First-principles data

Within DFT-r2SCAN, cubic ZrCrNi$_{4}$ in F$\bar{4}$3m is found to have a n(Zr 4d) per atom summed over filled states of 3.2, a centre of gravity of the occupied Zr 4d states with respect to the Fermi energy of -2.68 eV, a n(Cr 3d) per atom summed over filled states of 5.0, a centre of gravity of the occupied Cr 3d states with respect to the Fermi energy of -1.83 eV, a n(Ni 3d) per atom summed over filled states of 8.8 and a centre of gravity of the occupied Ni 3d states with respect to the Fermi energy of -2.13 eV.